[r2SCAN+rVV10] CaMgSb [P4/nmm] (remark: the magnetic order is undecided): largest atom-resolved magnetic moment = 0.20 Bohr magnetons, saturation magnetic polarisation J_s = 0.13 T, spin polarization ratio at the Fermi energy (absolute value) = 27 %
[r²SCAN] Y15RuO16(O2)8 [Cm]: density = 5.26 g/cc, formation energy with respect to competing phases = 92 meV atom⁻¹, cohesion energy = 6.34 eV atom⁻¹
[r²SCAN] L11 PdPt(01-15): work function Φ = 5.15 eV
[r2SCAN+rVV10] Tl2ZnCl8 [C2/m]: shear modulus G = 9 GPa, modulus of elasticity = 22 GPa
[r²SCAN] Ni7GeAs2 [I4/mmm]: E_f = -0.23 eV atom⁻¹
[r2SCAN+rVV10] Mg2GaSbN4 [Pc]: E_f = -0.63 eV atom⁻¹
[r²SCAN] FeNb3S6 [P6_322]: shear modulus G = 58 GPa, modulus of elasticity = 142 GPa
[a learned potential, on slabs that it relaxed and DFT didn't] Cu2HgGeTe2S2 [C2]: mean surface energy γ of the equilibrium morphology (slabs relaxed by ML force field, not by DFT) = 0.47 J/m², percentage area of the dominant form in the equilibrium habit, from slabs optimised with a machine-learned interatomic potential and not DFT = 27 %, Wulff shape flatness (MLIP-relaxed slabs, no DFT relaxation) = 1.23, Wulff shape elongation (MLIP-relaxed slabs, no DFT relaxation) = 1.01, ECS sphericity from MLFF-relaxed slabs without DFT relaxation = 0.93
[GGA-PBEsol] layered LiMoO2 [R-3m]: V/N = 8.8 A^3/atom
[r²SCAN] BiPuO4 [I41/amd]: equilibrium crystal shape (ECS) elongation = 1.09, Wulff shape flatness = 1, dominant facet family's share of the equilibrium crystal shape (ECS) area = 74 %, Wulff-shape surface energy Σγ_hkl A_hkl/ΣA_hkl = 0.436 J/m², formation energy of a 5-nanometer particle = -2.268 eV atom⁻¹, sphericity of the Wulff shape = 0.91
[GGA-PBEsol] LaZnC [C2/m]: incompressibility = 66 GPa
[r²SCAN] Hf4N5 [I4/m], interstitial Co: E_bind (single Co interstitial) = -0.45 eV, volume change on inserting one Co atom = -1.0 Å3, total magnetic moment of the cell with one extra Co atom relative to the pristine cell = 2.29 Bohr magnetons
[r²SCAN] TlTi8Nb8Sb7O48 [P1], (100) surface (remark: perhaps lowered by a distortion): surface energy per unit area = 1.06 J/m²
[r2SCAN+rVV10] KPr2AgS4 [Cmcm]: shear modulus G = 26 GPa, modulus of elasticity = 67 GPa
[r²SCAN] Ti2Si2O7(20-1) [C2/m]: surface energy per unit area = 1.10 J/m²
[r²SCAN] La2GaTe [Cmcm]: largest atom-resolved magnetic moment = 0.11 Bohr magnetons, saturation magnetic polarisation J_s = 0.00 T, spin polarization ratio at the Fermi energy (absolute value) = 0.00 %, energy of the lowest non-ferromagnetic order relative to the ferromagnetic state = -6 meV per magnetic atom
[r²SCAN] Zr6Nb6C11 [C2/m], (22-1) surface: surface energy per unit area = 2.16 J/m²
[r²SCAN] MgC [Fm-3m]: density = 2.43 g/cc, cohesion energy = 3.39 eV atom⁻¹, electronic density of states at the Fermi level N(E_F) = 0.395 per eV per atom
[r2SCAN+D4] Hg2TeBr3 [P2_1/c]: E_f = -0.48 eV atom⁻¹
[r²SCAN] alpha-BaTi(PO4)2: equilibrium crystal shape (ECS) elongation = 1.05, Wulff shape flatness = 1.39, dominant facet family's share of the equilibrium crystal shape (ECS) area = 57 %, Wulff-shape surface energy Σγ_hkl A_hkl/ΣA_hkl = 0.68 J/m², formation energy of a 5-nanometer particle = -2.894 eV atom⁻¹, sphericity of the Wulff shape = 0.85
[r²SCAN] Ti5Co [Cmcm]: incompressibility = 131 GPa
[G0W0 with spin-orbit coupling] CaCd4Te5 [P3m1]: calculated energy gap = 1.69 eV
[r²SCAN] InNb6Te8 [P-6]: calculated energy gap = 0.00 eV
[rev-vdW-DF2] TiBiH [P4/nmm]: E_f = -0.34 eV atom⁻¹
[r²SCAN] Cu2SiTeS2(110) [Cmc2_1]: surface energy per unit area = 0.37 J/m²
[r²SCAN] Mg8Sn [Cmcm], (110) surface: surface energy per unit area = 0.55 J/m²
[HSE] MgGa2SnN4 [I-42m]: V/N = 12.5 A^3/atom
[r²SCAN] La3Ni3Cu [Cmcm]: incompressibility = 73 GPa
[r2SCAN+rVV10] Hf2Pt3 [I4/mmm]: net magnetic moment μ = 0.00 μB per atom
[r²SCAN] CuAuAl2O4 [P-6m2]: shear modulus G = 82 GPa, modulus of elasticity = 216 GPa
[HSE] Li2SnF6 [P42/mnm]: calculated direct band gap = 7.78 eV, calculated band gap with SOC = 7.78 eV, density = 3.96 g/cc, formation energy with respect to competing phases = -36 meV atom⁻¹
[r²SCAN] Ru63Te [Fmm2], no spin: density = 12.40 g/cc, cohesion energy = 6.21 eV atom⁻¹, electronic density of states at the Fermi level N(E_F) = 0.741 per eV per atom